DFT results

Calculations on interstitial Be in TiS₂ in R3̄m with the study of a defect (r²SCAN+rVV10, against HSE06's band edges) yield an E_f(defect) at EF = (EV + EC)/2 for the most favorable chemical potentials of 1.47 eV and an interstitial formation energy at mid-gap (elemental reference) of -0.81 eV.
Calculations on interstitial Co in Nb₄O₅ in P4₂/nmc with r2SCAN yield a lattice volume expansion due to a single cobalt interstitial of 7.3 Å^3 and a ΔM_tot of the cell on adding one Co atom of 2 Bohr magnetons.